Formula & System & Functional & Remark & Stiffness tensor element c$_{44}$ [GPa] & Stiffness tensor element c$_{55}$ [GPa] & Stiffness tensor element c$_{66}$ [GPa] \\
\hline
charge-compensated Y/Ce co-doped polar orthorhombic HfO$_2$ (Pca2_1) with Y on 6.25% and Ce on 3.12% of cation sites and vacancies on 1.56% of O sites & stress-free, one Hf$_{29}$Y$_2$CeO$_{63}$ SQS, monodomain, 1 = long axis, 3 = polarization direction with fluorite as the nonpolar reference & HSE & not checked against measurements & 89 & 78 & 115 \\
polar orthorhombic (Pca21) ZrO2 with Al on 12.5% of the cation sites and compensating vacancies on 3.12% of the O sites, with the dopants filling adjacent cation planes in turn, normal to the polar phase's c axis & stress-free, Zr28Al4O62 cell, single domain, axis 1 the long one and 3 along the polarization as counted from fluorite & r²SCAN & not checked against measurements; the polar phase is strongly distorted & 63 & 23 & 84 \\
Se-for-anion substituted Pca21 Hf$_{0.5}$Zr$_{0.5}$O$_2$, 6.25% of the anion sites & stress-free, one Hf$_{16}$Zr$_{16}$O$_{60}$Se$_4$ SQS, monodomain, 1 = long axis, 3 = polarization direction with fluorite as the nonpolar reference & r²SCAN & not checked against measurements & 43 & 76 & 98 \\
polar orthorhombic (Pca21) HfO$_2$ with Ca on 6.25% of the cation sites and Nb on 12.5% of the cation sites & stress-free, one Hf$_{26}$Nb$_4$Ca$_2$O$_{64}$ SQS, monodomain, 1 = long axis, 3 = polarization direction with fluorite as the nonpolar reference & LDA & not checked against measurements; linear only in small strains & 87 & 90 & 129 \\